magnesium aluminium oxide spinel, Na_Al defect by HSE06 → nearest-neighbour distance dNN of Na (neighbour: O), charge +1 2.12 Å, Na displacement from the ideal lattice site, charge state +1 0.04 Å, nearest-neighbour distance dNN of Na (neighbour: O), charge 0 2.14 Å, Na displacement from the ideal lattice site, charge state 0 0.02 Å